## La₃Pd₂Zn₂Si₄ (Immm, No. 71)
r²SCAN results
closest Si–Si contact distance: 2.38 Å
nearest-neighbour Zn–Si distance: 2.43 Å
nearest-neighbour Pd–Si distance: 2.46 Å
nearest-neighbour La–Pd distance: 3.24 Å
nearest-neighbour La–Zn distance: 3.24 Å

## C10H12N4OS (P-1)
r2SCAN+rVV10 results
linear pressure coefficient of Eg: -162 meV/GPa
calculated derivative of the band gap with respect to ln V: 2.11 eV
calculated logarithmic volume derivative of the minimum direct bandgap: 2.06 eV
bulk modulus B: 13.0 GPa